DFT results

Pt2CuAl (Pmmm, #47)
functional: r2SCAN
lattice constant a: 2.844 Å
lattice constant b: 3.420 Å
lattice constant c: 5.660 Å
density: 14.50 g/cm³
mean distance to the nearest neighbour: 2.633 Å

K2TiF4Cl2 (C2/m, #12)
functional: PBEsol
remark: doubtful
mean electron effective mass: 8.37 m_e

TiTa2Al4 (I4/mmm)
functional: r2SCAN
remark: doubtful
phonon-limited resistivity at 300 K: 50.3 μΩ cm

IrSbSe (P213, #198), on the lattice of IrSbS
functional: GW (G₀W₀@r2SCAN)
calculated band gap: 1.44 eV

SrLi2SiTe4 (I-42m, #121), +2.4% biaxial strain in the (001) plane
functional: HSE06
strain normal to the (001) plane: -2.487 %

TiTaWAl (F-43m, #216)
functional: rSCAN
remark: doubtful: the average over energy may be far from the value at the Fermi level itself, and can even change the other way
density of states within about 0.2 eV of the Fermi level: 0.374 states/eV per atom

BeCu2BrCl3 (Cm, #8), -2.4% biaxial strain in the (010) plane, other dimensions held
functional: PBEsol
energy relative to the unstrained cell: 5.976 meV/atom
mean in-plane stress, positive in tension: -2.059 GPa

LaLuInF7 (Amm2, #38)
functional: LDA
calculated smallest direct gap: 4.300 eV